rev-vdW-DF2//r²SCAN+rVV10 predicts that the reaction SiH4(g) + Cl* → H* + SiH3Cl(g) (exchange with a surface group; the two bonds swap partners) at a surface Si atom on biaxially strained Cl-covered Si(001)-(2×1), ε = −1.5% (in-plane supercell area 2.29 nm²) (remark: not checked against measurements) has an adsorption energy before reaction, E(adsorbed) − E(separated) of -0.13 eV, an energy of reaction between isolated reactants and isolated products of 0.00 eV and an E(adsorbed products) − E(separated reactants), before desorption of 0.20 eV.